[HSE06 hybrid DFT] Mg-Au-Al compound Mg2Au2Al (No. 12): calculated band gap = 0.00 eV